First-principles data

PdAu₆Tl (#139) by DFT (r2SCAN) -> modulus of rigidity 24 GPa, elastic modulus (E) 67 GPa
Bi₂In₄S₉ (#11) by r2SCAN+rVV10 -> net spin moment 0.00 μB per atom
MgTiN2 (P4/mmm) by DFT (r2SCAN) -> modulus of rigidity 180 GPa, elastic modulus (E) 430 GPa
Sm₃BiO₆ (#206) by HSEsol (remark: 4f levels left out) -> calculated direct gap Eg^dir 3.42 eV, calculated band gap with SOC 3.21 eV
LaCu4P2 (R-3m), (10-17) surface by RPBE (remark: relaxed again to a volume 11% larger than its try's) -> energy of hydrogen adsorption with the revised Perdew–Burke–Ernzerhof (RPBE) functional -0.46 eV, adsorption energy of CH₃ calculated with the RPBE functional 0.84 eV, E_ads(H) − E_ads(CH₃) (RPBE) -1.29 eV
CoTa₂Te₆ (#12) by r2SCAN+rVV10 -> volume 27.2 Å³ per atom
Sr₅Sc₁₂TeSe₂₄ (#1) by HSEsol -> calculated band gap 1.58 eV
BiAlS₃ (#6) by r2SCAN+rVV10 -> volume 25.1 Å³ per atom
Ni3Mo4O15 (P-1) by r2SCAN+U+rVV10 -> volume 11.1 Å³ per atom
MgZn₄Se₅ (#31) by DFT (r2SCAN) -> volume 22.6 Å³ per atom
CoNiB₂ (#11), (210)-oriented surface, NSP calculation by DFT (r2SCAN) -> surface energy γ 1.81 J m-2
Mg₃CdS₄ (#31), (110)-oriented surface by r2SCAN+rVV10 -> surface energy γ 0.69 J m-2